Calculated properties

HSE06 on r2SCAN geometries gives an O atom (bonded to 2 In, 1 Ga and 1 Zn at 1.93 to 2.39 Å) in low-density a-InGaZnO4 (ρ = 5.24 g/cm³) (defect-free, quenched sample 7) (remark: such values missed their lab check; a learned potential made the glass) a ¹⁷O quadrupole coupling C_Q (eQV_zz/h) of 2.45 MHz.